Computed values

ωB97M-V/SMD//B3LYP-D4 predicts that the first saddle point along the In–N bond-breaking path for In(OH)F(H2O)-NHIn(OH)2(H2O) (InN cluster model) + F⁻ in water (3 further explicit waters, etchant at 1 mol/L, a path on which the metal first binds the new group; at this point: In-F forms) has a Wiberg bond index (WBI) for the In-N bond to the departing group of 0.45, an IAO partial charge of the central In of 1.58 e, a partial charge on the leaving nitrogen from intrinsic atomic orbital analysis of -1.01 e and a Wiberg index for the partially formed In-F bond of 0.12.